An ultrathin sheet of Te2Se in R3m (1 layer) was studied in vdW-DF-C09, where its energy of formation equals 0.16 eV per atom. MgYPd4Sn2 in R-3m was studied in hybrid DFT (HSE06) (remark: doubtful: it includes the strain energy of another functional's geometry), where its energy of formation equals -0.93 eV per atom. ZnO (zinc monoxide) in I4/m was studied in DFT (r2SCAN), where its energy of formation equals -1.54 eV per atom. Measurements on ZnO (P63mc) find a formation enthalpy of -350.46 kJ/mol (single crystal, 298.15 K, calorimetry). Ba5Co5O14 in P-3m1 was studied in mBEEF (remark: doubtful: it includes the strain energy of another functional's geometry), where its energy of formation equals -2.11 eV per atom. Zn2SiO4 (zinc orthosilicate) in P-3m1 was studied in DFT (LDA) (remark: doubtful: it includes the strain energy of another functional's geometry), where its energy of formation equals -2.17 eV per atom. Experimentally, Zn2SiO4 (willemite, R-3) has a formation enthalpy of -1644 kJ/mol (298 K). Within PET-OMat-S+D3(BJ) (machine-learned potential), CdMgHg2S3Se in Pm is found to have an energy of formation of -0.60 eV per atom. Ti2Co3Ir in R-3m was studied in DFT (LDA) (remark: doubtful: it includes the strain energy of another functional's geometry), where its energy of formation equals -0.45 eV per atom. Within DFT-PBEsol, Cd3Al2GaBi3Te3 in Cm is found to have an energy of formation of -0.14 eV per atom. Ag4Cu in Pmmm was studied in vdW-DF3-opt1 (remark: doubtful: it includes the strain energy of another functional's geometry), where its energy of formation equals 0.06 eV per atom. Ni5Al in P-62m was studied in DFT (r2SCAN), where its energy of formation equals -0.23 eV per atom. Mg4Pt2Ga3 in C2/m was studied in hybrid DFT (HSE06) (remark: doubtful: it includes the strain energy of another functional's geometry), where its energy of formation equals -0.61 eV per atom. Nb2W2Mo3C7 in P3m1 was studied in SG4 (remark: doubtful: it includes the strain energy of another functional's geometry), where its energy of formation equals -0.22 eV per atom.